Ca6Mg2O(111) surface (space group Fm-3m, No. 225), film 11.7 angstroms in thickness
functional: DFT-r2SCAN
work function φ: 3.4 eV

Co2AlSi2 (space group P-3m1, No. 164), arsenic-for-cobalt substitution, x_As = 16.7%
functional: DFT-PBEsol
DOS within ~0.4 eV of EF: 0.352 states/eV per atom

BaSrPt2Ga2(11-20) surface (space group P-3m1, No. 164), film 6.5 angstroms in thickness
functional: optB88-vdW
theoretical band gap: 0.0 eV

Mg5La6Ag (space group Cmmm, No. 65)
functional: PET-OMAD-S (machine-learned potential)
remark: doubtful: it relaxed to a cell whose proportions differ from the given one's by over 8%; without LO-TO splitting
highest optical phonon frequency at Γ: 211 cm^-1

Pb4Se3Te (space group Cmmm, No. 65)
functional: DFT-r2SCAN
a-axis length: 8.862 Å
b lattice parameter: 12.54 Å
lattice constant c: 4.433 Å

Ta2WSe4Te2 (space group P3m1, No. 156), iodine-for-selenium substitution (site 2 of 4), on 1 of 16 sublattice sites
functional: r2SCAN+SOC
remark: doubtful: the cells may differ in a second way, such as a distortion that only some of them made, so their differences needn't come from the stated change
DOS within ~0.4 eV of EF: 0.365 states/eV per atom

Bi3InSb2Te9 (space group Cm, No. 8)
functional: SevenNet-0+D3(BJ) (machine-learned potential)
compression modulus: 41 GPa

CoAg3Cu2 (space group C2/m, No. 12)
functional: DFT-PBEsol
a-axis length: 8.945 Å
b lattice parameter: 2.721 Å
lattice constant c: 7.497 Å
crystallographic density Dx: 10.11 g/cm3
average nearest-neighbor distance: 2.568 Å
∠(a, c) of the conventional cell: 113.5 deg

SrLaPd2As2(11-20) surface (space group P-3m1, No. 164), film 4.3 angstroms in thickness
functional: DFT-PBEsol
DOS within ~0.2 eV of EF: 1.316 states/eV per atom

Hf3TiSe8 (space group P2/m), sheet, 1 layer
functional: HSE06+D3
cleaving energy: 0.3 J m⁻²

Cu2HgGeSe2Te2 (space group Fmm2)
functional: DFT-r2SCAN
cell volume per atom: 26 A^3/atom

YSO(110) surface (space group Cmce, No. 64), film 7.7 angstroms in thickness
functional: SCAN+rVV10
theoretical minimum vertical band gap: 2.484 eV